Simulation summary

Crystal; Symmetry; Case; Theory; Remark; Result
AlB2-type B2Yb; -; C_B, sublattice concentration 1/36; MS-PBEl; doubtful: it includes the strain energy of another functional's geometry; energy of substitution -0.17 eV
chalcopyrite As2CdSn; I-42d, #122; In_Cd, 12.5% In doping; HSE06; -; computed energy gap between occupied and unoccupied states 0.000 eV
rhombohedral AlFeMnMoV(11-20) surface; R3m, #160; 6.1 Å thick film; r²SCAN; -; density of electronic states g(E) within roughly 0.2 eV on either side of the Fermi level 0.915 states/eV per atom
AuCu3-type Ir3U(111) surface; -; 9.2 Å thick film; r²SCAN; -; density of electronic states g(E) within roughly 0.2 eV on either side of the Fermi level 1.152 states/eV per atom